Calculated properties

formula  symmetry  system  theory  result
Sc2CoSiGe (010) surface  #12  5.9 Å film  r2SCAN+rVV10  WF 4.1 eV
Na2SrO2  #164  neutral Va_Na center, 45-atom cell  r²SCAN  net spin magnetization integrated over the cell 1 Bohr magnetons; largest local spin magnetic moment μ_spin 0.134 Bohr magnetons
Mn2ZnC  -  slab cut parallel to the (11-20) plane, about 8 Å thick (on the ordered crystal's own axes), with Cu for the outermost Mn  GGA-PBEsol  electronic density of states near the Fermi level (within about 0.2 eV) 0.560 states/eV per atom; spin polarization ratio near the Fermi energy -7.03 %; largest local spin magnetic moment μ_spin 1.735 Bohr magnetons
Ce2AuP2O  #12  -  optPBE-vdW  largest local spin magnetic moment μ_spin 0.755 Bohr magnetons